| Formula | Space group | Case | Theory | Result | experiment |
|---|---|---|---|---|---|
| MgB4 | Pnma | - | DFT (r2SCAN) | mass per unit volume 2.53 g cm⁻³; energy relative to competing phases -7 meV atom⁻¹; cohesive energy per atom 5.47 eV per atom | density 2.495 g/cm³ (pycnometry) |
| ScMo2O6 | P42/mnm | - | DFT (r2SCAN) | mass per unit volume 5.34 g cm⁻³; energy relative to competing phases 60 meV atom⁻¹; cohesive energy per atom 6.14 eV per atom; density of states at the Fermi level 0.16 per eV per atom | - |
| Sc<sub>3</sub>TlB | Pm-3m, #221 | - | DFT (r2SCAN) | mass per unit volume 5.70 g cm⁻³; energy relative to competing phases 70 meV atom⁻¹; cohesive energy per atom 4.50 eV per atom; density of states at the Fermi level 0.77 per eV per atom | - |
| SrAg2GeS4 | I222 | - | DFT (r2SCAN) | mass per unit volume 4.63 g cm⁻³; energy relative to competing phases -23 meV atom⁻¹; cohesive energy per atom 3.79 eV per atom | SrAg2GeS4 (tetragonal, I-42m): density 4.688 g/cm³ (calculated from X-ray cell) |
| Ba<sub>3</sub>ZnGa | Cmcm, #63 | - | rev-vdW-DF2 | mass per unit volume 4.79 g cm⁻³; energy relative to competing phases -2 meV atom⁻¹; density of states at the Fermi level 0.66 per eV per atom | - |
| LaBe<sub>13</sub> | Fm-3c, #226 | - | DFT (r2SCAN) | mass per unit volume 3.01 g cm⁻³; energy relative to competing phases -81 meV atom⁻¹; cohesive energy per atom 3.95 eV per atom; density of states at the Fermi level 0.19 per eV per atom | density 2.98 g/cm³ (X-ray density) |
| LiNb<sub>2</sub>O<sub>5</sub> | P-1, #2 | non-spin-polarized | DFT (r2SCAN) | mass per unit volume 5.02 g cm⁻³; cohesive energy per atom 6.31 eV per atom; density of states at the Fermi level 0.175 per eV per atom | - |
| ZrRhIn5 | P4/mmm | - | DFT (r2SCAN) | mass per unit volume 8.40 g cm⁻³; energy relative to competing phases 5 meV atom⁻¹; density of states at the Fermi level 0.37 per eV per atom | - |
| Ga<sub>7</sub>AlAs<sub>8</sub> | F-43m, #216 | - | r²SCAN+rVV10 | mass per unit volume 5.13 g cm⁻³; energy relative to competing phases 2 meV atom⁻¹; cohesive energy per atom 3.55 eV per atom | - |
| HgIn<sub>4</sub>Te<sub>3</sub> | P2/c, #13 | - | r²SCAN+rVV10 | mass per unit volume 7.40 g cm⁻³; energy relative to competing phases 42 meV atom⁻¹; cohesive energy per atom 2.65 eV per atom; density of states at the Fermi level 0.31 per eV per atom | - |
| Cd<sub>2</sub>OSe | I-42d, #122 | - | DFT (r2SCAN) | mass per unit volume 6.16 g cm⁻³; energy relative to competing phases 84 meV atom⁻¹; cohesive energy per atom 2.80 eV per atom | - |
| SrNiF<sub>4</sub> | Cmc2<sub>1</sub>, #36 | - | r²SCAN+U | mass per unit volume 4.59 g cm⁻³; energy relative to competing phases 14 meV atom⁻¹ | - |
| PtTe<sub>5</sub> | P-3m1, #164 | - | DFT (r2SCAN) | mass per unit volume 7.37 g cm⁻³; energy relative to competing phases 64 meV atom⁻¹; cohesive energy per atom 2.99 eV per atom; density of states at the Fermi level 0.03 per eV per atom | - |
| starovaite (KCu<sub>5</sub>V<sub>3</sub>O<sub>13</sub>) | - | - | r²SCAN+U | mass per unit volume 4.50 g cm⁻³; energy relative to competing phases 3 meV atom⁻¹ | - |
| AgZn<sub>3</sub> | P-6m2, #187 | - | DFT (r2SCAN) | mass per unit volume 8.42 g cm⁻³; energy relative to competing phases 19 meV atom⁻¹; cohesive energy per atom 1.84 eV per atom; density of states at the Fermi level 0.23 per eV per atom | - |
| alpha-MoB | - | - | DFT-PBEsol | mass per unit volume 8.73 g cm⁻³; energy relative to competing phases -104 meV atom⁻¹; density of states at the Fermi level 0.32 per eV per atom | density 8.65 g/cm³ (α) |
| Sr<sub>2</sub>PtGa | Amm2, #38 | - | DFT (r2SCAN) | mass per unit volume 6.30 g cm⁻³; energy relative to competing phases 11 meV atom⁻¹; cohesive energy per atom 3.76 eV per atom; density of states at the Fermi level 0.61 per eV per atom | - |
| BaCaMgAs<sub>2</sub> | Cmc2<sub>1</sub>, #36 | - | r²SCAN+rVV10 | mass per unit volume 4.18 g cm⁻³; energy relative to competing phases -35 meV atom⁻¹; cohesive energy per atom 3.80 eV per atom | - |
| LiHfGe<sub>2</sub> | P4/nmm, #129 | - | DFT (r2SCAN) | mass per unit volume 8.15 g cm⁻³; energy relative to competing phases 71 meV atom⁻¹; cohesive energy per atom 4.35 eV per atom; density of states at the Fermi level 0.43 per eV per atom | - |
| Ca2Ir3O8 | R-3m | no spin | DFT (r2SCAN) | mass per unit volume 7.71 g cm⁻³; cohesive energy per atom 5.33 eV per atom; density of states at the Fermi level 0.668 per eV per atom | - |
| PrBi<sub>3</sub>Se<sub>6</sub> | P2<sub>1</sub>/m, #11 | - | r²SCAN+rVV10 | mass per unit volume 7.11 g cm⁻³; energy relative to competing phases 5 meV atom⁻¹ | - |
| chalcopyrite BeSnAs<sub>2</sub> | - | - | r²SCAN+rVV10 | mass per unit volume 5.24 g cm⁻³; energy relative to competing phases -77 meV atom⁻¹; cohesive energy per atom 3.62 eV per atom | - |
| MgZr<sub>5</sub>N<sub>6</sub> | P-3m1, #164 | - | r²SCAN+rVV10 | mass per unit volume 6.62 g cm⁻³; energy relative to competing phases 39 meV atom⁻¹; cohesive energy per atom 6.94 eV per atom; density of states at the Fermi level 0.26 per eV per atom | - |
| PuAl3 | Pm-3m | - | DFT (r2SCAN) | mass per unit volume 7.00 g cm⁻³; energy relative to competing phases 20 meV atom⁻¹; cohesive energy per atom 3.87 eV per atom; density of states at the Fermi level 0.80 per eV per atom | density 6.862 g/cm³ (cubic, form stable above 1483 K, X-ray density) |
| Mg<sub>5</sub>Cd<sub>2</sub>In<sub>5</sub> | C2/m, #12 | - | DFT (r2SCAN) | mass per unit volume 5.57 g cm⁻³; energy relative to competing phases 30 meV atom⁻¹; cohesive energy per atom 1.97 eV per atom; density of states at the Fermi level 0.37 per eV per atom | - |
| ScVSi | P4/nmm, #129 | - | DFT-PBEsol | mass per unit volume 4.25 g cm⁻³; energy relative to competing phases 23 meV atom⁻¹; density of states at the Fermi level 0.99 per eV per atom | - |
| MgHgIn | P-62m, #189 | - | DFT (r2SCAN) | mass per unit volume 8.28 g cm⁻³; energy relative to competing phases 69 meV atom⁻¹; density of states at the Fermi level 0.24 per eV per atom | - |
| La<sub>7</sub>Co<sub>2</sub>In<sub>3</sub> | Cmmm, #65 | - | r²SCAN+rVV10 | mass per unit volume 6.76 g cm⁻³; energy relative to competing phases 60 meV atom⁻¹; cohesive energy per atom 4.27 eV per atom; density of states at the Fermi level 0.70 per eV per atom | - |
| MoAlSi | I4mm | - | r²SCAN+rVV10 | mass per unit volume 5.88 g cm⁻³; energy relative to competing phases 110 meV atom⁻¹; cohesive energy per atom 5.17 eV per atom; density of states at the Fermi level 0.67 per eV per atom | - |
| CaPtF6 | R-3 | - | DFT (r2SCAN) | mass per unit volume 4.95 g cm⁻³; energy relative to competing phases -96 meV atom⁻¹; cohesive energy per atom 4.22 eV per atom | density 4.86 g/cm³ (LiSbF6 type, powder) |
| PrHoTe<sub>2</sub> | R3m, #160 | - | r²SCAN+rVV10 | mass per unit volume 7.62 g cm⁻³; energy relative to competing phases -15 meV atom⁻¹; density of states at the Fermi level 0.27 per eV per atom | - |
| Ti<sub>2</sub>CuIn | I4/mmm, #139 | - | DFT (r2SCAN) | mass per unit volume 6.84 g cm⁻³; energy relative to competing phases 33 meV atom⁻¹; cohesive energy per atom 4.10 eV per atom; density of states at the Fermi level 0.38 per eV per atom | - |